First-principles data

| formula | space group | case | theory | remark | result |
|---|---|---|---|---|---|
| Ru solute at the Σ5 (310)[001] STGB in bcc Mo | - | substitutional solute on the Mo site, 3.19 atoms nm⁻² | LAK + Landauer transport | the same calculation in r2SCAN missed its lab check on pure metals' clean boundaries; may not be converged | excess specific resistance relative to the clean boundary 0.087 fΩ m²; areal resistance 0.790 fΩ m²; average reflection probability R 48.3 %; area-normalized Landauer conductance 0.6115 ×10¹⁵ S/m² |
| Zn–Xe pair (neutral atoms, isolated) | - | lowest-energy electronic solution found, head-on encounter, energy as E_CM | scalar-relativistic LDA | not checked against measurements | apsis of the collision at 1 eV 2.432 Å; apsis of the collision at 3 eV 2.094 Å; apsis of the collision at 10 eV 1.734 Å; apsis of the collision at 30 eV 1.431 Å; apsis of the collision at 100 eV 1.126 Å; apsis of the collision at 300 eV 0.886 Å |
| gas-phase reaction Ti(C5Me5)(OMe)3 + H2O → Ti(OH)(OMe)3 + C5Me5H | - | - | transition-state theory on ωB97M-V//PBE0-D3(BJ) | not checked against measurements; the barrier from the reactants' complex may be much higher | log10 of the reaction frequency per molecule (s⁻¹) in 100 Pa of co-reactant at 200 °C -10.9; log10 of the reaction frequency per molecule (s⁻¹) in 100 Pa of co-reactant at 300 °C -8.6; log10 of the reaction frequency per molecule (s⁻¹) in 100 Pa of co-reactant at 400 °C -7.0 |
| InGaZnO4 (R3m) doped with hafnium to 7.7×10²⁰ atoms/cm³ (6.25% of the indium sites) | - | crystal with Ga and Zn in separate layers, periodic array of neutral dopants, at the undoped r2SCAN lattice, site symmetry 3m, no spin-orbit coupling | TASK on r2SCAN geometries | not checked against measurements; another form is close in energy, and other methods may prefer it | root-mean-square matrix element for electron scattering by dopants, multiplied by the cell volume, at wavevector transfer 0.60 Å⁻¹ and 1.09 eV from the band edge 43 eV Å³ |
| reaction Co(CO)3(NO)(g) + 2 SiH3N(CH3)2(g) → CoSi2(s) + 2 CH3NCH2(g) + 3 CO(g) + 4 H2(g) + NO(g) | - | - | rev-vdW-DF2 | this method missed its lab check, putting depositions too far uphill | electronic energy change of the reaction, ΔE 5.04 eV; Δ_rG at 200 °C, p_i = 1 bar for every gas 0.13 eV; Δ_rG at 300 °C, p_i = 1 bar for every gas -0.75 eV; Δ_rG at 400 °C, p_i = 1 bar for every gas -1.64 eV |
| monoclinic HfO2 | - | Ta_i, charge -1, atom: O with 3 Hf at 2.10 to 2.18 Å and 1 Ta at 2.20 Å, 2.2 Å from the defect | r2SCAN ΔSCF | such values missed their lab check | O 1s core-level shift relative to the same site in the perfect crystal 0.18 eV; O 1s core-level shift with respect to the site-averaged pristine bulk value -0.06 eV; initial-state O 1s binding-energy shift with respect to the corresponding site in the pristine crystal 0.37 eV; screening contribution to the O 1s binding-energy shift with respect to the corresponding site in the pristine crystal -0.19 eV |
| Ru(0001), with a full layer of H in fcc hollows | - | band of the in-plane vibration of H bonded to three Ru (the lower in wavenumber of 2 such; 26 modes per cell), supercell cross-section 1.0 nm² | r2SCAN+rVV10 | not checked against measurements | infrared intensity per cell for polarization perpendicular to the surface 0.6 km/mol |
| beta-Ga2O3 | C2/m | O_i–H_i complex, lowest formation energy configuration for each q | DD-r2SCAN | not checked against measurements | P_min (q = -1, E_F at VBM), lowest principal value of the elastic dipole tensor P_ij (P > 0 for expansion) 14.5 eV; intermediate principal value of the elastic dipole tensor (positive = expansive) for charge state -1, Fermi level at the VBM 21.0 eV; most positive principal value of the elastic dipole tensor for charge state -1, Fermi level pinned at the VBM (positive for an expansive defect) 21.6 eV |